Simulation summary

According to HISS, Ta8V (space group I4/mmm) has a calculated band gap of 0.00 eV.

At the AM05 level, Al substituting for C in MgSnC2O6 (space group R-3) (1 in 14) shows a calculated largest energy gap near the Fermi level of 3.261 eV and a calculated occupied-unoccupied gap of 0.000 eV.

According to r²SCAN, a neutral Al-on-Au antisite (8-fold site) in Ca2Au3Zn4Al (space group P-4m2) (30-atom cell, from the pure elements) (remark: doubtful) has a formation energy of 0.51 eV.

At the optB88-vdW level, Co2AuCuSn4 (space group P-3m1) shows a DOS within ~0.2 eV of E_F of 0.612 states/eV per atom.

At the PET-OMAD-S (machine-learned potential) level, W6Ag (space group R-3) shows a lowest zone-center optical phonon frequency (negative if imaginary) of 31.94 1/cm.

According to PBEsol, a Li_{Mg} center in SrCa3Mg (space group Pm-3m) (1-in-6 replacement) has a DOS within ~0.4 eV of E_F of 1.114 states/eV per atom.

According to LDA, a V_{Zr}[0] center in YZr2Ga9 (space group P4/mmm) (24-atom supercell, referenced to the pure elements) (remark: doubtful) has a formation energy of 2.28 eV.

At the r²SCAN level, In2Cu2Hf2SeS5 (space group Pm) shows a mass per unit volume of 5.886 g/cc, a mean distance to the closest neighbouring atom of 2.532 Å, an a of 8.652 Å, a unit-cell edge length b of 3.720 Å, a unit cell dimension c of 8.929 Å and an interaxial angle β in the conventional cell of 110.7 degrees.